SrGaGeH [P3m1], +1% isotropic strain within the (10-10) plane
functional: DFT (r2SCAN)
softest optical mode frequency at q = 0 (negative if unstable): 111.2 cm-1

1T-HfSe2, +3% isotropic strain within the (0001) plane
functional: CHGNet 0.3.0+D3(BJ) (machine-learned potential)
softest optical mode frequency at q = 0 (negative if unstable): 91.51 cm-1

GeSi3O8 [C2/m], -1.6% isotropic strain within the (001) plane
functional: SevenNet-0 (machine-learned potential)
softest optical mode frequency at q = 0 (negative if unstable): 225.6 cm-1

TiNbSi2 [Immm], under uniaxial strain of -3.6% in the [010] direction, other dimensions fixed
functional: PET-MAD-S 1.6 (machine-learned potential)
softest optical mode frequency at q = 0 (negative if unstable): 76.89 cm-1

cubic perovskite YAlO3
functional: MACE-MPA-0 (machine-learned potential)
softest optical mode frequency at q = 0 (negative if unstable): -47.16 cm-1

orthorhombic tridymite (SiO2) [C2221]
functional: DFT-PBEsol
softest optical mode frequency at q = 0 (negative if unstable): 43.40 cm-1
orientationally averaged electronic relative permittivity εr,∞: 2.215
experiment: SiO2 (amorphous): electronic permittivity = 2.25

TiAgAl2 [P4/mmm], at p = 3 GPa
functional: EAM (force field)
remark: doubtful: it relaxed to a cell whose proportions differ from the given one's by over 8%
softest optical mode frequency at q = 0 (negative if unstable): 128.8 cm-1

ScInN2 [R-3m]
functional: PET-MAD-S 1.6+D3(BJ) (machine-learned potential)
softest optical mode frequency at q = 0 (negative if unstable): 160.8 cm-1